Simulation summary

Formula  Functional  Internuclear separation of the reacting Nb–Cl bond in the first reactant [Å]  Mayer bond index for the Nb-Cl bond that reacts in the first reactant  Nb Hirshfeld charge (first reactant) [e]
the gas-phase insertion NbCl5 + SiHCl → Nb(SiHCl2)Cl4  ωB97X-D3(BJ)  2.30  1.13  0.74